Calculated properties

Pd2Au7CuSn6 (Pm), Ag substituting for Au (site 5 of 7), 7.14% Ag
functional: r2SCAN+D3(BJ)
remark: doubtful: the cells may differ in a second way, such as a distortion that only some of them made, so their differences needn't come from the stated change
electronic density of states near the Fermi level (within about 0.4 eV): 0.318 states/eV per atom

Ni2In3 (P-3m1), Na atom occupying a Ni lattice site, 1 in every 12 substituted
functional: DFT (r2SCAN)
electronic density of states near the Fermi level (within about 0.4 eV): 0.336 states/eV per atom

MnIr2Co (P4/mmm)
functional: DFT (r2SCAN)
electronic density of states near the Fermi level (within about 0.4 eV): 0.985 states/eV per atom
spin polarisation near the Fermi level: 13.70 %
largest local magnetic moment (spin contribution): 3.368 μB

SrPtZn (P-6m2), In atom occupying a Zn lattice site, 1 in every 8 substituted
functional: GAM
electronic density of states near the Fermi level (within about 0.4 eV): 0.431 states/eV per atom

MgHfAl2 (P4/mmm), neutral Mg-on-Hf antisite, 32-atom cell
functional: HSE03
electronic density of states near the Fermi level (within about 0.4 eV): 0.298 states/eV per atom

AgCuAu2Sn2 (C2/m), Pd substituting for Ag, 1 in 6
functional: DFT (r2SCAN)
electronic density of states near the Fermi level (within about 0.4 eV): 0.312 states/eV per atom

MnAu4Al2 (I4/mmm), Cu atom occupying a Mn lattice site, 1 in every 4 substituted
functional: PBEsol+SOC
electronic density of states near the Fermi level (within about 0.4 eV): 0.404 states/eV per atom
total spin moment ms of the cell: 3.31 μB
largest local magnetic moment (spin contribution): 3.452 μB
max. abs. orbital moment on a single atom: 0.017 μB

La3CSb (Pm-3m)
functional: DFT (r2SCAN)
electronic density of states near the Fermi level (within about 0.4 eV): 0.685 states/eV per atom
polycrystalline shear modulus in the Voigt-Reuss-Hill approximation: 41.03 GPa
Young's modulus (Voigt–Reuss–Hill average): 102.3 GPa
elastic constant C11: 138.1 GPa
elastic constant C12: 31.92 GPa
elastic constant C44: 34.50 GPa